Ba3TiS5 in I4/mcm, no. 140, n-type carriers
functional: HSE06+SOC
maximum PF/τ at 300 K: 9.5 ×10¹⁰ W/(m K² s)
maximum PF/τ at 600 K: 17 ×10¹⁰ W/(m K² s)
maximum PF/τ at 900 K: 19 ×10¹⁰ W/(m K² s)